Simulation summary

AsNa [P2<sub>1</sub>/c, #14] | an independent-particle absorption spectrum (r2SCAN, shifted to HSE06's gap) | independent-particle electronic dielectric constant 8.72 | long-wavelength birefringence in the independent-particle approximation 0.385 | zero-frequency IPA refractive index n(0) 2.95 | spread of the absorption onset energy E<sub>onset</sub> between polarisations 0.32 eV | calculated absorption onset relative to the band gap 0.07 eV
BeK<sub>2</sub>Te<sub>2</sub> [Ibam, #72] | an independent-particle absorption spectrum (r2SCAN+rVV10, shifted to HSE06's gap) | independent-particle electronic dielectric constant 4.65 | Abbe number 13.2 | spread of the absorption onset energy E<sub>onset</sub> between polarisations 0.27 eV | calculated absorption onset relative to the band gap 0.19 eV
GaSF [P-6m2], gap: HSE06, wavelength: 589, thickness: 500 | PBE with independent particles and HSE06's gap | independent-particle electronic dielectric constant 4.39
CuHgSi3As5 [P1], gap: HSE06, wavelength: 589, thickness: 500 | r2SCAN with independent particles and HSE06's gap | independent-particle electronic dielectric constant 14.10
AsIn<sub>3</sub>Se<sub>3</sub> [Amm2, #38], gap: HSE06, wavelength: 589, thickness: 500 | r2SCAN with independent particles and HSE06's gap | independent-particle electronic dielectric constant 7.39
Br<sub>9</sub>PTe [Ima2, #46] | an independent-particle absorption spectrum (r2SCAN+D4, shifted to HSE06's gap) | independent-particle electronic dielectric constant 5.17 | long-wavelength birefringence in the independent-particle approximation 0.123 | zero-frequency IPA refractive index n(0) 2.27 | calculated absorption onset relative to the band gap 0.21 eV
InAl3Se4 [R3m] | r2SCAN+rVV10 with independent particles and HSE06's gap | independent-particle electronic dielectric constant 6.50 | spread of the absorption onset energy E<sub>onset</sub> between polarisations 0.87 eV | photovoltaic efficiency limit for an absorber thickness of 500 nm 9.9 % | α at λ = 589 nm 0.12 per μm
CaN<sub>6</sub> [Fddd, #70] | r2SCAN+rVV10 with independent particles and HSE06's gap | independent-particle electronic dielectric constant 3.77 | Abbe number 24.4 | spread of the absorption onset energy E<sub>onset</sub> between polarisations 0.10 eV | α at λ = 589 nm 0.00 per μm